At the r2SCAN, Reuss's bound at 300 K level, BaYbF4 in No. 141 shows a r2SCAN Reuss-averaged bulk modulus at 300 K of 67.3 GPa.